First-principles data

Q: What does r²SCAN+D4 give for Sb4S3Te3 (C2/m) (+2% biaxial strain in the (001) plane)?
A: The calculated band-gap energy is 0.00 eV.

Task: estimate the PBE+D3(BJ) result for trigonal selenium (-0.75% uniaxial strain along [11-20]).
Answer: calculated band-gap energy 0.43 eV
Measurements on unstrained Se (hexagonal, P3121) find a band gap of 1.74 eV (300 K, direct).

Task: estimate the r²SCAN result for Mg2MoAs2F (P-6m2).
Answer: calculated band-gap energy 0.00 eV

Q: What does HSE06@PBE give for Ga8Se7S (P3m1) (-3.6% biaxial strain in the (0001) plane, other dimensions held)?
A: The calculated band-gap energy is 1.85 eV.

Task: estimate the HSE06 result for a two-dimensional structure of tungsten disulphide (WS2) (+1.5% biaxial strain in its plane).
Answer: calculated band-gap energy 2.21 eV

Q: What does PBEsol give for TaMoGe2Si2 (Amm2)?
A: The calculated band-gap energy is 0.00 eV.

Q: What does PBE give for Pb5S2Se3 (C2/m)?
A: The calculated band-gap energy is 0.55 eV.

Task: estimate the PBEsol result for NbTi2SnO8 (Imm2).
Answer: calculated band-gap energy 0.00 eV

Task: estimate the PBE0@PBE result for Ag2YInSe4 (I-4).
Answer: calculated band-gap energy 2.68 eV

Q: What does LAK give for InGa2As3 (I-4m2) (-0.8% biaxial strain in the (001) plane)?
A: The calculated band-gap energy is 1.00 eV.

Q: What does HSE06 give for potassium hexachlorostannate(IV) (K2SnCl6) (Fm-3m) (+2.4% uniaxial strain along [110])?
A: The calculated band-gap energy is 3.61 eV.

Task: estimate the HSE06 result for MoSn2S3Se3 (P3m1).
Answer: calculated band-gap energy 0.00 eV

Task: estimate the r²SCAN result for rutile TiO2 (P42/mnm).
Answer: calculated band-gap energy 2.25 eV
In experiments on TiO2 (P42/mnm), the band gap is 3.05 eV (rutile, crystalline).

Q: What does PBEsol give for TaSbO5 (Pm)?
A: The calculated band-gap energy is 1.33 eV.

Q: What does HSE06@PBE give for MgCdGa2Al2O8 (Imm2) (+2% uniaxial strain along [100])?
A: The calculated band-gap energy is 4.39 eV.

Q: What does PBEsol give for chalcopyrite AIS?
A: The calculated band-gap energy is 0.27 eV.
Measurements on it find a band gap of 1.9 eV (chalcopyrite, 298 K, low-temperature form).

Task: estimate the WC result for NbZn2 (Fd-3m).
Answer: calculated band-gap energy 0.00 eV

Q: What does HSE06 give for Sc4O3S3 (P2/m) (at 16 GPa) (remark: doubtful: the result may owe much to the strain of another method's geometry)?
A: The calculated band-gap energy is 0.00 eV.

Q: What does revPBE give for TaGeC2 (P63mc)?
A: The calculated band-gap energy is 0.00 eV.

Q: What does HSE06@PBE give for GaB5N3Sb3 (C2)?
A: The calculated band-gap energy is 0.90 eV.

Task: estimate the PBE+D3(BJ) result for MgSiPAs (R3m) (+3% biaxial strain in the (0001) plane, other dimensions held) (remark: doubtful: the cell isn't fully relaxed).
Answer: calculated band-gap energy 0.00 eV

Q: What does PBEsol give for HZO (HfZrO4) (Cmmm) (+1.5% biaxial strain in the (001) plane)?
A: The calculated band-gap energy is 3.41 eV.

Task: estimate the GW (G0W0 from PBE) result for beta-cristobalite silicon dioxide (Fd-3m) (at 1.5 GPa).
Answer: calculated band-gap energy 8.48 eV
In the lab, SiO2 (hexagonal, P3121) at ambient pressure shows a band gap of 8.9 eV (direct).

Task: estimate the RPBE result for HfVO4 (Pc).
Answer: calculated band-gap energy 0.00 eV